DFT results

Pd12Au3Bi (P4/mmm, no. 123) / DFT-r2SCAN / lattice constant a 4.015 Å / lattice constant c 15.82 Å
Ti2Rh (I4/mmm, no. 139), Ru atom occupying a Rh lattice site, 1 in every 9 substituted / DFT-r2SCAN / lattice constant a 3.054 Å / lattice constant c 9.777 Å / mean distance from the doped site to its 8 nearest neighbours 2.658 Å / change in volume per atom -0.042 %
Pt6AgIn (P4/mmm, no. 123), Mg atom occupying an Ag lattice site, 1 in every 4 substituted / DFT-r2SCAN / lattice constant a 3.998 Å / lattice constant c 7.935 Å / mean distance from the doped site to its 12 nearest neighbours 2.792 Å / change in volume per atom -0.309 %
sulfuric anhydride (P2_1/c, no. 14), Si atom occupying a S lattice site, 1 in every 8 substituted / r²SCAN+D3(BJ) / lattice constant a 6.052 Å / lattice constant b 4.119 Å / lattice constant c 8.914 Å / mean distance from the doped site to its 2 nearest neighbours 1.627 Å / change in volume per atom 0.359 %